First-principles data

V_O+N near the interface of the La-doped HfO2/SiO2 stack on Si(001), 0.2 Å into the amorphous HfO2 from interface 2, the first interface of SiO2 with HfO2
functional: r²SCAN
remark: one site in one model; includes a wider rearrangement of the stack; a lower structure may be missing; not checked against measurements
passivation reaction energy ΔEr (products minus reactants, N2 molecules as the atom reservoir, EF at mid-gap of Si): 0.30 eV
E(products) − E(reactants) for passivation by NH3 yielding 3/2 H2, with εF at silicon midgap: 1.29 eV

regular Ge-Ge bond with an added N atom near the GeO2/Ge(001) interface, 1.1 Å into the Ge from interface 1
functional: r²SCAN
remark: one site in one model; the defect moves or rebonds away from this site; includes a wider rearrangement of the stack; not checked against measurements
passivation reaction energy ΔEr (products minus reactants, N2 molecules as the atom reservoir, EF at mid-gap of Ge): 1.25 eV
E(products) − E(reactants) for passivation by NH3 yielding 3/2 H2, with εF at germanium midgap: 2.24 eV

defect complex of an oxygen vacancy and an added nitrogen atom near the a-Al2O3/a-In3GaZn2O8 heterointerface, 2.6 Å into the amorphous In3GaZn2O8 from interface 1
functional: HSE06
remark: one site in one model; the defect moves or rebonds away from this site; a lower structure may be missing; includes a wider rearrangement of the stack; an unsure charge correction; not checked against measurements
passivation reaction energy referenced to N2 molecules, with the Fermi level at mid-gap of amorphous In3GaZn2O8 (negative = exothermic): -0.32 eV
passivation reaction energy with NH3 as source and 3/2 H2 as by-product, EF at mid-gap of amorphous In3GaZn2O8 (negative if exothermic): 0.79 eV

an O vacancy with added N near the interface of Al2O3 on Ga-terminated GaAs(001), 0.1 Å into the amorphous Al2O3 from interface 1, the upper cation-terminated (001) face of GaAs against Al2O3
functional: HSE06
remark: one site in one model; includes a wider rearrangement of the stack; a lower structure may be missing; not checked against measurements
passivation energy referenced to molecular N2 (negative = exothermic, EF at mid-gap of GaAs): 0.67 eV
passivation energy using NH3, liberating 3/2 H2, negative when exothermic, with EF at gap centre of GaAs: 1.78 eV